Simulation summary

1. Ba₃Hg₁₀In in No. 12, Au incorporated on the Hg sublattice (10-fold site), 1 out of 20: r2SCAN+SOC (remark: doubtful: it includes the strain energy of another functional's geometry) substitution energy -0.05 eV
2. TiNb4WC4 in P-1, Hf substituting for Ti, 1 in 4: DFT-HSE06 substitution energy 0.40 eV
3. LaCN₂F in No. 63, As incorporated on the N sublattice, 1 out of 20: BEEF-vdW (remark: doubtful: it includes the strain energy of another functional's geometry) substitution energy 3.66 eV
4. Ag₂GeS₃ in No. 36, Sn incorporated on the Ge sublattice, 1 out of 6: DFT-PBEsol substitution energy 0.02 eV
5. W₁₃Cr₃ in No. 38, Ti incorporated on the W sublattice (site 2 of 7), 1 out of 26: DFT-HSE06 substitution energy -0.62 eV
6. Y₆Sb₂As₃Te in No. 2, Mn incorporated on the Sb sublattice, 1 out of 6: DFT-PBEsol substitution energy 4.79 eV
7. AgIn₃As₂Te₂ in No. 115, Tl incorporated on the In sublattice (next to 2 As and 2 Te), 1 out of 12: DFT-r2SCAN substitution energy 0.87 eV
8. ScZrN₂ in No. 166, As incorporated on the N sublattice, 1 out of 14: DFT-HSE06 substitution energy 4.46 eV